Computed values

Q: What does r²SCAN give for orthorhombic Hg3TeSe2 [Cmc21] (-1% uniaxial strain along [001])?
A: The energy relative to the unstrained cell is 0.580 meV/atom and the uniaxial stress, positive in tension is -0.575 GPa.

Q: What does GGA-PBEsol give for orthorhombic Ir2InB [Cmcm] (+1% uniaxial strain along [010], other dimensions held)?
A: The energy relative to the unstrained cell is 1.449 meV/atom and the uniaxial stress, positive in tension is 3.491 GPa.

Task: estimate the GGA-PBEsol result for In2TaNbO8 [P2] (-1.2% biaxial strain in the (010) plane).
Answer: energy relative to the unstrained cell 3.232 meV/atom and mean in-plane stress, positive in tension -3.380 GPa

Q: What does PET-OMat-S (machine-learned potential) give for orthorhombic La2Cu2AlGa5 [Amm2] (-2.4% uniaxial strain along [001])?
A: The energy relative to the unstrained cell is 2.576 meV/atom and the uniaxial stress, positive in tension is -1.744 GPa.